Simulation summary

Within r2SCAN+rVV10, the reaction O-MoOCl3* + H2O → O-MoOCl2(OH)* + HCl (co-reactant's ligand exchange; following O-H* + MoOCl4 → O-MoOCl3* + HCl; the grafted Mo is bonded to one O of the surface) on α-cristobalite SiO2(101) with 4.9 single Si-OH groups per nm² (surface supercell of 1.63 nm²) is found to have a Mo-O bond length of the newly formed bond in the product of 1.86 angstrom and a H-O bond length of the newly formed bond in the product of 0.97 angstrom.